Computed values

[r2SCAN+rVV10] Ag2CdGeTe2Se2 (C2), (001) surface plane, a half-occupied layer of Cd termination above Te: displacement of surface cadmium atoms away from the middle of the slab = -1.68 angstrom
[r2SCAN meta-GGA] Hf2Zr2C3 (C2/m), (001) surface plane, Hf termination above C: displacement of surface hafnium atoms away from the middle of the slab = -0.12 angstrom
[r2SCAN meta-GGA] NpPd2Si2 (I4/mmm), (103) surface plane, Pd termination above Si: displacement of surface palladium atoms away from the middle of the slab = -0.27 angstrom
[r2SCAN meta-GGA] rhombohedral HoOF, (10-11) surface plane, F termination above Ho: displacement of surface fluorine atoms away from the middle of the slab = 0.03 angstrom
[r2SCAN meta-GGA] WC-type NbN, (0001) surface plane, a half-occupied layer of N termination above Nb: displacement of surface nitrogen atoms away from the middle of the slab = -0.32 angstrom
[r2SCAN meta-GGA] La2CuS4 (P21/c), (001) surface plane, S termination above La: displacement of surface sulfur atoms away from the middle of the slab = 0.05 angstrom
[r2SCAN meta-GGA] CaCr2P2 (I4/mmm), (001) surface, ending in half a plane of Ca over P: displacement of surface calcium atoms away from the middle of the slab = -0.40 angstrom
[r2SCAN meta-GGA] Ba2SrIn2O6 (I4/mmm), (103) surface plane, Ba termination above O: displacement of surface barium atoms away from the middle of the slab = -0.12 angstrom